First-principles data

[LC-ωPBE-D3(BJ)/SMD//B3LYP-D4] the aqueous cleavage of the Si-O bond of Si(OH)3-OSi(OH)3 (a cluster model of SiO2) by OH⁻, 2 further explicit waters, etchant at 1 mol/L, associative path (remark: this method missed its lab check): Gibbs energy of the reactant complex relative to the separated reactants (25 °C) = -33.5 kJ/mol, Gibbs energy of the first transition state relative to the separated reactants (Si-O forms and H transfer, 25 °C) = 9.7 kJ/mol, Gibbs energy of the intermediate relative to the separated reactants (adduct, 25 °C) = -7.6 kJ/mol, Gibbs energy of the second transition state relative to the separated reactants (Si-O breaks, 25 °C) = 8.6 kJ/mol, Gibbs energy of the product complex relative to the separated reactants (25 °C) = -24.2 kJ/mol
[ωB97X-D3(BJ)] gaseous W(CO)5(CNMe), name: pentacarbonyl(methyl isocyanide)tungsten: Hirshfeld charge on the W atom = 0.00 e, least positive Hirshfeld charge on one carbonyl ligand = -0.06 e, most positive Hirshfeld charge on one carbonyl ligand = -0.03 e, Hirshfeld charge on the methyl isocyanide ligand = 0.17 e
[rev-vdW-DF2] HCl(ads) → Cl(ads) + H(ads) over Rh(111) at 7.9 nm⁻² CO precoverage, 1.01 nm² surface supercell (remark: this method missed its lab check on clean surfaces' barriers): activation barrier from the adsorbed reactant = 0.17 eV, reverse activation barrier from the separately adsorbed products = 0.91 eV
[one-shot HSE06 on r²SCAN+rVV10 orbitals and geometries] a free-standing (001) film of 8 cation layers cut from monoclinic (P21/c) Hf0.5Zr0.5O2, Hf and Zr in alternate planes, bare (remark: not checked against measurements): surface energy (mean of both faces) = 1.5 J/m², energy relative to the bulk monoclinic (P21/c) phase = 321.1 meV per cation, energy of the crystal that it was cut from relative to the bulk monoclinic (P21/c) phase = 0.1 meV per cation
[HSE06 on r²SCAN geometries] amorphous In-Ga-Zn oxide (In:Ga:Zn = 4:2:3), O atom (bonded to 1 Ga and 2 Zn; 3.78 Å from the defect) at interstitial H (charge -1; as H on metal; nearest metals Ga at 1.6 Å, Zn at 2.0 Å, In at 2.7 Å, Zn at 3.0 Å and Zn at 3.3 Å) (remark: such values missed their lab check; a learned potential made the glass; usually not the lowest form at this charge): quadrupole coupling C_Q of ¹⁷O = 4.50 MHz
[HSE06] an O vacancy near the interface of amorphous Al2O3 on amorphous InGaZnO4, 6.4 Å into the amorphous InGaZnO4 from interface 1, at a site bonded to 2 In + 2 Zn (remark: one site in one model; shallow levels aren't counted; the defect moves or rebonds away from this site; a lower structure may be missing): stable charge across the gap of amorphous InGaZnO4 = 2 e
[HSE06 on r²SCAN+rVV10 geometries] non-polar orthorhombic (Pbcn) HfO2 with Ti on 25% of the cation sites, stress-free, one quasi-random Hf24Ti8O64 cell (remark: not checked against measurements): highest filled level relative to the polar Pca21 phase's (aligned at the anions) = -0.35 eV, lowest empty level relative to the polar Pca21 phase's (aligned at the anions) = 0.21 eV
[ωB97M-V/SMD//B3LYP-D4] aqueous cleavage of the Si-H bond of Si(BH3⁻)(SiH3)(OH)-H (a cluster model of silicon with boron) by water, direct mechanism in pure water, no adduct, 3 extra explicit H2O (remark: this method missed its lab check): electronic energy of the reactant complex relative to the separated reactants = -33.5 kJ/mol, electronic energy of the transition state relative to the separated reactants (Si-O forms, Si-H breaks and 3 H transfers) = 109.2 kJ/mol, electronic energy of the product complex relative to the separated reactants = -81.7 kJ/mol
[HSE06 on r²SCAN geometries] InGaZnO4 (amorphous, low density, 5.24 g/cm³), O atom (bonded to 1 In, 1 Ga and 1 Zn; 3.56 Å from the defect) at an O vacancy (charge +2; the missing O was bonded to 1 In and 3 Zn; nearest metals In at 2.2 Å, Zn at 2.3 Å, Zn at 2.4 Å, Zn at 2.5 Å and Ga at 3.6 Å) (remark: such values missed their lab check; a learned potential made the glass; includes a lasting rearrangement of the glass): quadrupole coupling C_Q of ¹⁷O = 5.04 MHz
[PBE0-D3(BJ)] gas-phase reaction B(NEtMe)3 + H2O → B(NEtMe)2(OH) + HNEtMe: magnitude of the transition state's imaginary frequency = 1218 cm-1, O-H distance in the transition state (breaking bond) = 1.177 Å, B-N distance in the transition state (breaking bond) = 1.604 Å, N-H distance in the transition state (forming bond) = 1.332 Å, B-O distance in the transition state (forming bond) = 1.749 Å
[a mean-field microkinetic model on optB88-vdW//rev-vdW-DF2 (worse than guessing on published processes)] thermal ALD of NiSi on Ni/Si-terminated NiSi(111) from Ni(tmeda)Cl2, then SiH3Cl, doses: 10 Pa for 2 s then 100 Pa for 10 s, with 5 s purges, tmeda: tetramethylethylenediamine (remark: this model missed its lab check; growth from the precursor alone may be false; the model has no sink for the precursor's carbon, so any that stays limits growth; some by-products' volatility is assumed; a dose's limit may be the assumed depth at some temperatures): lowest temperature of the ALD window (scanned from 50 to 400 °C) = 300 °C
[r2SCAN] additional aluminum atom in the amorphous Al2SiO5 matrix, q = +3 e, averaged over the simulation cells (remark: a learned potential made the glass): Bader charge of Al (at the transition state of migration) = 2.58 e, net spin moment (at the transition state of migration) = 0 μB, distance from Al to its nearest atom (at the transition state of migration) = 1.73 Å, strain energy of the glass (at the transition state of migration) = 7.61 eV
[rev-vdW-DF2] bcc W(110) / one sheet of 2H-TaS2 / bcc W(110) junction, bottom-up order, 11:8:11 commensurate surface cells, strain magnitude ≤ 2%, twist of 11° then 11° between successive close-packed rows, sheet zigzag rows taken as its close-packed rows (remark: the same calculation in r2SCAN missed its lab check; an idealized interface): work of adhesion (between the 2H-TaS2 and the upper W) = 1.82 J/m²
[B2GP-PLYP-D3(BJ)//ωB97X-D3(BJ)] gas-phase dissociative ionization e⁻ + SbCl2(NHMe) → SbCl(NHMe) + Cl⁺ + 2 e⁻ (remark: not checked against measurements): thermochemical threshold energy at 0 K = 16.36 eV
[rev-vdW-DF2] surface dissociation step TiH(NH2)F* + * → TiH(NH2)* + F* on N/Ti-terminated TiN(100) (remark: this method puts whole depositions too far uphill): reaction energy (each species adsorbed separately) = 1.05 eV
[PBE0-D3(BJ)//ωB97X-D3(BJ)] the gas-phase dissociative ionization e⁻ + SiH2(NEt2)2 → SiH2(NEt2)⁺ + NEt2 + 2 e⁻ (remark: not checked against measurements): thermochemical threshold energy at 0 K = 9.93 eV